{"formula": "adsorbate-free Cu (100) facet", "case": "surface Cu atom (bonded to 8 Cu, and to O of the adsorbate; 0.1 Å above the adsorbate-free surface's top heavy atom) beside intact adsorbed acetic acid, at a coverage of 0.99/nm²", "xc": "PBEsol ΔSCF on r2SCAN+rVV10 geometries", "Cu 2p3/2 BE (vs. E_F, one-point calibration to experiment) [eV]": 932.39, "ΔE_B(Cu 2p3/2) relative to the substrate line [eV]": -0.42}